First-principles data

Q: What does LAK + Boltzmann transport with a constant mean free path give for Ir3Ge7 (Im-3m) (r2SCAN structure) (remark: not checked against measurements; its Fermi surface is small, so slight doping could change this greatly)?
A: The Δρ⊥/ρ0 (orbital, averaged over three axes, Bλ = 100 T·nm) is 4.4 %, the Δρ⊥/ρ0 (orbital, averaged over three axes, Bλ = 1000 T·nm) is 260 %, the orbital Δρ∥/ρ0 averaged over three axes at Bℓ = 100 T·nm is 0.51 % and the orbital Δρ∥/ρ0 averaged over three axes at Bℓ = 1000 T·nm is 2.6 %.